Computed values

MgSe8Zn7 (space group F-43m), Al at an interstitial site (Al(i)), ordered alloy by HSE06 (remark: the guest may have taken a host atom's site; this charge state isn't settled) -> d_min(Al–Se), q = +3 2.39 angstrom, d_min(Al–Zn), q = +1 2.44 angstrom